compound; space group; case; theory; remark; result
WMoN2; P-3m1; +3% uniaxial strain along [0001], other dimensions held; DFT (PBEsol); -; "electronic DOS in a window of about ±0.2 eV centered on the Fermi energy 0.488 states/eV per atom; mean Fermi speed 6.905 10⁵ m/s"
ZnAgLa; P-6m2; uniaxial [11-20] strain of +2%, laterally clamped; RPBE; -; "electronic DOS in a window of about ±0.2 eV centered on the Fermi energy 0.800 states/eV per atom; elastic strain energy 2.368 meV atom⁻¹; σ_uniaxial (tensile > 0) 1.697 GPa"
VFeS2Te2; -; freestanding sheet; DFT (PBE); -; "electronic DOS in a window of about ±0.2 eV centered on the Fermi energy 0.421 states/eV per atom; near-EF spin polarization -7.53 %; largest single-site spin moment (m_max) 0.412 μB"
SnAg3; Fm-3m; -; DFT (PBEsol); -; "electronic DOS in a window of about ±0.2 eV centered on the Fermi energy 0.217 states/eV per atom; mean Fermi speed 11.79 10⁵ m/s"
Zr2Mo3N5; R-3m; -; DFT (r2SCAN); -; electronic DOS in a window of about ±0.2 eV centered on the Fermi energy 0.459 states/eV per atom
VAl3; I4/mmm; on the lattice of TiAl3; DFT (PBEsol); -; "electronic DOS in a window of about ±0.2 eV centered on the Fermi energy 0.242 states/eV per atom; mean Fermi speed 2.046 10⁵ m/s"
Al2Fe3Mo3C2; P-4m2; under 2 GPa pressure; LAK; -; "electronic DOS in a window of about ±0.2 eV centered on the Fermi energy 0.571 states/eV per atom; near-EF spin polarization -36.87 %; largest single-site spin moment (m_max) 2.661 μB"
MnCoLuO4; R3m; (0001) biaxial strain, ε = -4.5%; WC; -; "electronic DOS in a window of about ±0.2 eV centered on the Fermi energy 0.293 states/eV per atom; near-EF spin polarization -77.27 %; largest single-site spin moment (m_max) 3.457 μB"
V4N; Pm-3m; -; revTPSS; -; electronic DOS in a window of about ±0.2 eV centered on the Fermi energy 1.200 states/eV per atom
cubic TaN; -; -; DFT (PBEsol); doubtful; electronic DOS in a window of about ±0.2 eV centered on the Fermi energy 0.366 states/eV per atom
TaSiC2; P3m1; -; WC; -; "electronic DOS in a window of about ±0.2 eV centered on the Fermi energy 0.487 states/eV per atom; mean Fermi speed 3.317 10⁵ m/s"
MoWTiTa; Pmmn; +1.5% [100] uniaxial strain; DFT (PBE); -; electronic DOS in a window of about ±0.2 eV centered on the Fermi energy 0.995 states/eV per atom
cubic double perovskite OsCaBa2O6; -; -; revPBE; -; "electronic DOS in a window of about ±0.2 eV centered on the Fermi energy 0.468 states/eV per atom; near-EF spin polarization 90.05 %; largest single-site spin moment (m_max) 1.028 μB"
L12 Ni3Ge; -; under 2 GPa pressure; AM05; doubtful; electronic DOS in a window of about ±0.2 eV centered on the Fermi energy 0.483 states/eV per atom
CdCoO2; R-3m; -3.6% biaxial strain in the (11-20) plane; DFT (PBEsol); -; "electronic DOS in a window of about ±0.2 eV centered on the Fermi energy 0.783 states/eV per atom; mean Fermi speed 0.977 10⁵ m/s; near-EF spin polarization -95.94 %; largest single-site spin moment (m_max) 2.431 μB; elastic strain energy 8.230 meV atom⁻¹; direction-averaged in-plane stress σip (positive for tension) -4.051 GPa"
AlCu; P-6m2; -; DFT (PBE); -; "electronic DOS in a window of about ±0.2 eV centered on the Fermi energy 0.241 states/eV per atom; mean Fermi speed 8.545 10⁵ m/s"